Calculated properties

triclinic Cs2BaPu3O12 [P-1] / DFT-r2SCAN / net spin moment (with spin-orbit coupling) 1.90 μB per formula unit
La6SnO12 [P-1] / DFT-r2SCAN / net spin moment (with spin-orbit coupling) 1.99 μB per formula unit
orthorhombic CsUIrO6 [Imma] / DFT-r2SCAN / net spin moment (with spin-orbit coupling) 0.21 μB per formula unit
monoclinic LiRa3IrO6 [C2/c] / DFT-r2SCAN / net spin moment (with spin-orbit coupling) 1.64 μB per formula unit